{"compound": "oxidation of Si(OH)3-H at the Si-H bond by aqueous H2O2 in the presence of HF", "system": "alternative pathway (not the lowest found), stepwise oxidation, +3 explicit H2O, 1 M etchant preassociated", "method": "DLPNO-CCSD(T)/CBS//B3LYP-D4 plus ωB97M-V/SMD solvation", "remark": "this method missed its lab check; a structure keeps a stray imaginary mode", "Gibbs free energy barrier at 25 °C (largest rise from the reactants or any preceding minimum) [kJ/mol]": 115.3}
{"compound": "the aqueous cleavage of the Zr-O bond of Zr(OH)3-OZr(OH)3 (a cluster model of ZrO2) by H2PO4⁻", "system": "3 further explicit waters, etchant at 1 mol/L, an alternative to the lowest path found, a path on which the metal first binds the new group", "method": "LC-ωPBE-D3(BJ)/SMD//B3LYP-D4", "remark": "this method missed its lab check; the metal has fewer neighbors than in many solids, so may react far more easily than its film; the metal may hold too few waters; ωB97M-V's barriers on metals are below measured ones; forms with a further bridge, which can be much lower, were left out", "Gibbs free energy barrier at 25 °C (largest rise from the reactants or any preceding minimum) [kJ/mol]": 48.3}
{"compound": "aqueous-phase scission of the scandium–nitrogen bond in ScCl2(H2O)-NHSc(OH)2(H2O) (a molecular model for ScN) by H3PO4", "system": "plus 3 explicit H2O, etchant conc. 1 M, route beginning with attachment of the incoming group to the metal", "method": "ωB97M-V/SMD//B3LYP-D4", "remark": "this method missed its lab check; rough, as its top isn't a saddle; the metal has fewer neighbors than in many solids, so may react far more easily than its film; the metal may hold too few waters; ωB97M-V's barriers on metals are below measured ones; forms with a further bridge, which can be much lower, were left out", "ΔG‡(25 °C, largest rise from reactants or any earlier minimum, incl. off-path) [kJ/mol]": 72.7, "log10 of the pseudo-first-order Eyring rate constant per bond in s⁻¹ at 25 °C and 1 mol/L etchant": 0.1}
{"compound": "HCl attack on the Hf-O bond of the cluster Hf(OH)3-OTi(OH)3 representing doped or mixed HfO2, aqueous phase", "system": "1 M pre-complexed etchant, +3 explicit H2O, new metal-ligand bond forms first", "method": "ωB97M-V/SMD//B3LYP-D4", "remark": "this method missed its lab check; the metal has fewer neighbors than in many solids, so may react far more easily than its film; the metal may hold too few waters; ωB97M-V's barriers on metals are below measured ones; forms with a further bridge, which can be much lower, were left out", "Gibbs free energy barrier at 25 °C (largest rise from the reactants or any preceding minimum) [kJ/mol]": 64.8, "log10(k_Eyring/s⁻¹) per bond at 25 °C with 1 mol/L pre-associated etchant": 1.4}
{"compound": "aqueous-phase scission of the indium–arsenic bond in InCl2(H2O)-AsH2 (a molecular model for InAs) by HF", "system": "explicit solvation by 3 extra H2O, etchant conc. 1 M, alternate mechanism to the lowest found, via initial addition of the new ligand to the metal", "method": "ωB97M-V/C-PCM//B3LYP-D4", "remark": "this method missed its lab check; the vibrations don't confirm a saddle; the metal has fewer neighbors than in many solids, so may react far more easily than its film; the metal may hold too few waters; ωB97M-V's barriers on metals are below measured ones", "Gibbs free energy barrier at 25 °C (largest rise from the reactants or any preceding minimum) [kJ/mol]": 86.4}
{"compound": "aqueous Si-N bond scission in Si(NH2)3-NH2 (a cluster representing silicon nitride) by H3PO4 in the presence of H3O⁺", "system": "3 extra explicit H2O, [preassociated etchant] = 1 M, associative alternative to the lowest-energy path found", "method": "PBE0-D3(BJ)/SMD//B3LYP-D4", "remark": "this method missed its lab check; ωB97M-V's Si-N barriers are far below those from measured etch rates", "Gibbs free energy barrier at 25 °C (largest rise from the reactants or any preceding minimum) [kJ/mol]": 70.9}
{"compound": "hydrolysis of the Si–N bond in the silicon nitride cluster model SiF3-NHSiH3 by water in aqueous solution", "system": "pure water, 2 explicit water molecules added, associative alternative to the lowest pathway identified", "method": "r2SCAN-D4/SMD//B3LYP-D4", "remark": "this method missed its lab check; rough, as a constrained structure stands in for a saddle; ωB97M-V's Si-N barriers are far below those from measured etch rates", "Gibbs free energy barrier at 25 °C (largest rise from the reactants or any preceding minimum) [kJ/mol]": 29.9}
{"compound": "the aqueous cleavage of the Si-O bond of SiF3-OSn(OH)3 (a cluster model of a silicate of Sn) by HF", "system": "3 further explicit waters, etchant at 1 mol/L, associative path", "method": "PBE0-D3(BJ)/SMD//B3LYP-D4", "remark": "this method missed its lab check; the metal has fewer neighbors than in many solids, so may react far more easily than its film; the metal may hold too few waters; forms with a further bridge, which can be much lower, were left out", "Gibbs free energy barrier at 25 °C (largest rise from the reactants or any preceding minimum) [kJ/mol]": 27.5, "log10 of the pseudo-first-order Eyring rate constant per bond in s⁻¹ at 25 °C and 1 mol/L etchant": 8.0}
{"compound": "reaction in which aqueous H2O2 retains its O–O bond while splitting the Ti–N bond of a TiF3-NH2 cluster mimicking an oxidized titanium nitride surface", "system": "plus 3 explicit H2O, etchant conc. 1 M, route beginning with attachment of the incoming group to the metal", "method": "r2SCAN-D4/SMD//B3LYP-D4", "remark": "this method missed its lab check; the metal has fewer neighbors than in many solids, so may react far more easily than its film; the metal may hold too few waters; ωB97M-V's barriers on metals are below measured ones", "Gibbs free energy barrier at 25 °C (largest rise from the reactants or any preceding minimum) [kJ/mol]": 41.2, "log10 of the pseudo-first-order Eyring rate constant per bond in s⁻¹ at 25 °C and 1 mol/L etchant": 5.6}
{"compound": "aqueous InCl2(H2O)-OIn(OH)2(H2O) + HF + H3O⁺ reaction (In–O cleavage, In2O3 cluster model)", "system": "1 M pre-complexed etchant, +3 explicit H2O, new metal-ligand bond forms first", "method": "ωB97M-V/C-PCM//B3LYP-D4", "remark": "this method missed its lab check; the metal has fewer neighbors than in many solids, so may react far more easily than its film; the metal may hold too few waters; ωB97M-V's barriers on metals are below measured ones; forms with a further bridge, which can be much lower, were left out", "Gibbs free energy barrier at 25 °C (largest rise from the reactants or any preceding minimum) [kJ/mol]": 50.2, "log10(k_Eyring/s⁻¹) per bond at 25 °C with 1 mol/L pre-associated etchant": 4.0}
{"compound": "aqueous reaction of the F⁻ ion with B(OH)2-OSi(OH)3 (a cluster representing borosilicate glass) that breaks the B-O bond", "system": "etchant at 1 mol/L, no additional explicit waters, associative path", "method": "ωB97M-V/C-PCM//B3LYP-D4", "remark": "this method missed its lab check; with so few waters the barrier may be far off", "Gibbs free energy barrier at 25 °C (largest rise from the reactants or any preceding minimum) [kJ/mol]": 91.8, "log10 of the pseudo-first-order Eyring rate constant per bond in s⁻¹ at 25 °C and 1 mol/L etchant": -3.3}
{"compound": "Si-Si bond oxidation of SiH3-SiH3 (silicon cluster model) by H2O2 in aqueous solution", "system": "6 further explicit waters, etchant at 1 mol/L, a second alternative to the lowest path found, multistep oxidation", "method": "ωB97M-V/C-PCM//B3LYP-D4", "remark": "this method missed its lab check", "Gibbs free energy barrier at 25 °C (largest rise from the reactants or any preceding minimum) [kJ/mol]": 141.2}